An O atom (of a hydroxyl; neighbours Zn at 2.00 Å (which has 5 O), Zn at 2.07 Å (4 O), In at 2.16 Å (6 O); H at 0.994 Å; 0.99 Å from the defect) at interstitial H (charge +1; as a hydroxyl; nearest metals Zn at 2.3 Å, Zn at 2.4 Å, Zn at 2.5 Å, In at 2.5 Å and In at 2.7 Å) in InGaZnO4 with an amorphous structure (broadened by 1 eV, energy scale aligned to the experimental peak of ZnO) was studied in r2SCAN with half a core hole (remark: not checked against measurements; a learned potential made the glass), where its O K-edge XANES peak height (absolute cross section, peak 1 of 2) equals 1.07 Mb and its O K-edge XANES peak height (absolute cross section, 2nd of 2 peaks) equals 1.47 Mb.